Q: What does DD-PBE0 + transition-state theory with r2SCAN prefactors give for interstitial H in amorphous In-Ga-Zn oxide (In:Ga:Zn = 2:1:3) (162-atom sample no. 7) (remark: a learned potential made the glass; the activation energy is too high, to judge by measurements)?
A: The log10 of the defect diffusion coefficient in cm²/s at 100 °C, with the Fermi level at the CBM and trapping at charge -1 is -21.3, the log10 of the defect diffusion coefficient in cm²/s at 200 °C, with the Fermi level at the CBM and trapping at charge -1 is -17.1 and the log10 of the defect diffusion coefficient in cm²/s at 300 °C, with the Fermi level at the CBM and trapping at charge -1 is -14.3.

Task: estimate the RPBE//rev-vdW-DF2 result for the reaction Ru(dmpd)2* → Ru(dmpd)* + dmpd* on Ru(0001) precovered with 0.6 dmpd per nm² (1.59 nm² cell, dmpd: 2,4-dimethylpentadienyl) (remark: the path may rise further; any barrier to entering the layer is left out; only an estimate, as no saddle converged).
Answer: transition-state level on the energy profile, with the gas-phase reactant as zero 2.61 eV

Task: estimate the RPBE ΔSCF on r2SCAN+rVV10 geometries result for a C atom (bonded to H, 2 C and Ru, and to Ni of the surface) of intact adsorbed RuCp2 on clean NiSi(010) (Pnma setting, b the shortest axis) (surface coverage 0.89 nm⁻²) (remark: not checked against measurements; the thin slab distorts; the surface is metastable, as it has a lower form; partly dissociated, with a bond stretched by over 18%).
Answer: C 1s CLS (reference: C bonded to H, 2 C and Ru in RuCp2 gas, adsorbate-free surface WF added) -0.81 eV

Q: What does LAK on r2SCAN geometries give for an O atom (bonded to 2 In and 2 Ga; to 1 In and 2 Ga without the defect; 3.84 Å from the defect) at an O vacancy (charge 0; the missing O was bonded to 2 In and 1 Zn; nearest metals In at 1.8 Å, Zn at 2.0 Å, In at 2.1 Å, In at 3.5 Å and Ga at 3.5 Å) in amorphous In-Ga-Zn oxide (In:Ga:Zn = 4:2:3) (remark: such values missed their lab check; a learned potential made the glass)?
A: The C_Q(¹⁷O) is 2.98 MHz.